Simulation summary

crystal & system & functional & N 2p contribution to the orbital from which the electron is removed in vertical ionisation [%] & H 1s contribution to the orbital from which the electron is removed in vertical ionisation [%] & C 2p contribution to the orbital from which the electron is removed in vertical ionisation [%] & N 2s contribution to the orbital from which the electron is removed in vertical ionisation [%] & r_rms (ionized orbital, vertical ionization) [Å] \\
\hline
gaseous NEtMe2 & name: ethyldimethylamine & ωB97M-V//ωB97X-D3(BJ) & 67 & 23 & 5 & 4 & 1.5 \\